Computed values

We ran DFT (r2SCAN) on hexagonal HfPdSi [No. 189] and found that its R at λ = 450 nm is 46 %, its R at λ = 550 nm is 47 %, its R at λ = 633 nm is 49 % and its R at λ = 650 nm is 49 %.
We ran r2SCAN+rVV10 on orthorhombic LaSb2 [No. 64] and found that its imaginary dielectric function ε_2 (interband only) at 3 eV is 16 and its imaginary dielectric function ε_2 (interband only) at 5 eV is 9.3.